DFT results

AgAuIn2S4 (space group I-42m, No. 121)
functional: r2SCAN+rVV10
In–S nearest-neighbor distance: 2.48 Å
Au–S nearest-neighbor distance: 2.50 Å
Ag–S nearest-neighbor distance: 2.53 Å

CoOs(NH3)6(SCN)6 (space group P-1, No. 2)
functional: r2SCAN+rVV10
N–H nearest-neighbor distance: 1.02 Å
C–N nearest-neighbor distance: 1.17 Å
C–S nearest-neighbor distance: 1.65 Å
Co–N nearest-neighbor distance: 1.95 Å
Os–S nearest-neighbor distance: 2.37 Å

CsI3LiRb (space group Cmcm, No. 63)
functional: r2SCAN+rVV10
Li–I nearest-neighbor distance: 2.74 Å
Rb–I nearest-neighbor distance: 3.73 Å
Cs–I nearest-neighbor distance: 3.81 Å

Na9Sn4 (space group P6_3/mmc, No. 194)
functional: DFT (r2SCAN)
Sn–Sn nearest-neighbor distance: 2.81 Å
Na–Sn nearest-neighbor distance: 3.13 Å
Na–Na nearest-neighbor distance: 3.19 Å

Rh2NiSb (space group P4/mmm)
functional: DFT (r2SCAN)
Rh–Ni nearest-neighbor distance: 2.71 Å
Rh–Sb nearest-neighbor distance: 2.71 Å

Sr4P2O (space group P21/m)
functional: r2SCAN+rVV10
Sr–O nearest-neighbor distance: 2.28 Å
Sr–P nearest-neighbor distance: 2.98 Å

CaGa4Pt2Sc (space group Amm2, No. 38)
functional: DFT (r2SCAN)
Pt–Ga nearest-neighbor distance: 2.58 Å
Ga–Ga nearest-neighbor distance: 2.59 Å
Ca–Pt nearest-neighbor distance: 2.85 Å
Sc–Pt nearest-neighbor distance: 2.86 Å

Ca2PaS4 (space group Pbam)
functional: DFT (r2SCAN)
Pa–S nearest-neighbor distance: 2.71 Å
Ca–S nearest-neighbor distance: 2.87 Å

C3H4N4 (space group P2_1/c, No. 14)
functional: r2SCAN+rVV10
H–N nearest-neighbor distance: 1.02 Å
C–H nearest-neighbor distance: 1.08 Å
C–N nearest-neighbor distance: 1.32 Å
N–N nearest-neighbor distance: 1.32 Å

HfPd5Pt6 (space group P2/m, No. 10)
functional: DFT (r2SCAN)
Hf–Pd nearest-neighbor distance: 2.76 Å
Pd–Pd nearest-neighbor distance: 2.76 Å
Pt–Pt nearest-neighbor distance: 2.77 Å

AgAlInZr (space group Pmmm, No. 47)
functional: DFT (r2SCAN)
Ag–In nearest-neighbor distance: 2.96 Å
Zr–Al nearest-neighbor distance: 2.96 Å

UOBr3 (space group C2/m)
functional: r2SCAN+rVV10
U–O nearest-neighbor distance: 2.14 Å
U–Br nearest-neighbor distance: 2.64 Å

S2Se4Ta3 (space group P3m1, No. 156)
functional: r2SCAN+rVV10
Ta–S nearest-neighbor distance: 2.49 Å
Ta–Se nearest-neighbor distance: 2.59 Å

O6RaSnTe (space group P312, No. 149)
functional: DFT (r2SCAN)
Te–O nearest-neighbor distance: 1.94 Å
Sn–O nearest-neighbor distance: 2.07 Å
Ra–O nearest-neighbor distance: 2.79 Å

SrMnS2 (space group P21/c)
functional: DFT (r2SCAN)
Mn–S nearest-neighbor distance: 2.37 Å
Sr–S nearest-neighbor distance: 3.01 Å

CaP3Rh6Si (space group P-6m2, No. 187)
functional: DFT (r2SCAN)
Rh–P nearest-neighbor distance: 2.35 Å
Rh–Si nearest-neighbor distance: 2.46 Å
Ca–P nearest-neighbor distance: 2.94 Å

Cu4Zn8In (space group I4/mmm)
functional: DFT (r2SCAN)
Cu–Zn nearest-neighbor distance: 2.49 Å
Zn–In nearest-neighbor distance: 2.96 Å

Bi2Hf4PSb (space group P-3m1, No. 164)
functional: DFT (r2SCAN)
Hf–P nearest-neighbor distance: 2.60 Å
Hf–Sb nearest-neighbor distance: 2.83 Å
Hf–Bi nearest-neighbor distance: 2.97 Å

CaY2SnO6 (space group R3)
functional: DFT (r2SCAN)
Sn–O nearest-neighbor distance: 2.07 Å
Y–O nearest-neighbor distance: 2.21 Å
Ca–O nearest-neighbor distance: 2.26 Å

GeNiO6Y2 (space group P2_1/c, No. 14)
functional: r2SCAN+U
Ge–O nearest-neighbor distance: 1.89 Å
Ni–O nearest-neighbor distance: 2.05 Å
Y–O nearest-neighbor distance: 2.24 Å

As2O6Sr (space group C2/c, No. 15)
functional: DFT (r2SCAN)
As–O nearest-neighbor distance: 1.65 Å
Sr–O nearest-neighbor distance: 2.58 Å

Zr3FeN (space group Cmcm)
functional: DFT (r2SCAN)
Zr–N nearest-neighbor distance: 2.28 Å
Zr–Fe nearest-neighbor distance: 2.64 Å

C3H10N2O2 (space group Pna2_1, No. 33)
functional: r2SCAN+rVV10
H–N nearest-neighbor distance: 1.02 Å
C–H nearest-neighbor distance: 1.09 Å
C–O nearest-neighbor distance: 1.27 Å

B2Os3U (space group P6/mmm, No. 191)
functional: DFT (r2SCAN)
Os–B nearest-neighbor distance: 2.18 Å
U–U nearest-neighbor distance: 2.98 Å